First-principles data

Crystal & Symmetry & experiment & Functional & Remark & Energy of formation [eV/atom] \\
\hline
Al$_{2}$Cu$_{2}$RhPtTi$_{2}$ & P$\bar{4}$m2 & - & SevenNet-0 (machine-learned potential) & doubtful: it relaxed to a cell whose proportions differ from the given one's by over 8% & -0.71 \\
ZnZrSc$_{2}$ & P4/mmm & - & rev-vdW-DF2 & - & -0.22 \\
InGa2AlSb4 & Amm2 & - & SCAN & doubtful: it includes the strain energy of another functional's geometry & -0.17 \\
TiNbS$_{3}$Te & P3m1 & - & MS-B86bl & doubtful: it includes the strain energy of another functional's geometry & -0.91 \\
HfW$_{2}$Si$_{2}$C$_{5}$ & P3m1 & - & SevenNet-l3i5 (machine-learned potential) & - & 0.23 \\
Mg3P2 & P-3m1 & Mg3P2 (Ia-3): formation enthalpy -464.42 kJ/mol (298 K) & BEEF-vdW & - & -0.66 \\
FeLaBa$_{2}$O$_{6}$ & Fm$\bar{3}$m & - & DFT (r2SCAN) & not the ground state & -2.66 \\
ZnAg$_{2}$SiS$_{3}$Se & Cm & - & hybrid DFT (HSE06) & - & -0.56 \\
CuPtTiMg & F$\bar{4}$3m & - & SOGGA11 & - & -0.58 \\
TaV3CN & Imm2 & - & hybrid DFT (HSE06) & doubtful: it includes the strain energy of another functional's geometry & -0.70 \\
TiSiCSn & R3m & - & DFT (PBEsol) & - & 0.57 \\
Ti4RuCu & P4/mmm & - & r2SCAN+SOC & - & -0.33 \\
Ga$_{7}$NP$_{6}$ & R3m & - & r2SCAN+SOC & doubtful: it includes the strain energy of another functional's geometry & -0.42 \\
BiCaPb$_{2}$Br$_{2}$Cl & P4/mmm & - & DFT (r2SCAN) & - & -1.11 \\
WTi$_{3}$CN$_{3}$ & P4/mmm & - & DFT (PBEsol) & - & -1.33 \\
Ta$_{2}$Ti$_{2}$CrVC$_{6}$ & C2 & - & PET-OMat-S (machine-learned potential) & - & -0.56 \\
CsKCd2Cl4Br2 & I4/mmm & - & DFT (PBEsol) & - & -1.44 \\
Ca$_{2}$BaP$_{2}$ & P$\bar{3}$m1 & - & hybrid DFT (HSE06) & - & -1.25 \\
cubic AlLiK$_{2}$H$_{6}$ & - & - & SevenNet-l3i5 (machine-learned potential) & - & -0.26 \\
Ru$_{3}$Ta$_{2}$La & P4/mmm & - & hybrid DFT (HSE06) & - & -0.50 \\
chalcopyrite AlAgSe$_{2}$ & - & - & hybrid DFT (HSE06) & doubtful: it includes the strain energy of another functional's geometry & -0.78 \\
LaRbSe$_{2}$ & P$\bar{3}$m1 & - & DFT (LDA) & doubtful: it includes the strain energy of another functional's geometry & -1.73 \\
Sn$_{5}$GeAs$_{6}$ & Cm & - & optB88-vdW & - & -0.05 \\
PbB$_{2}$S$_{4}$ & I422 & - & DFT (r2SCAN) & - & -0.57 \\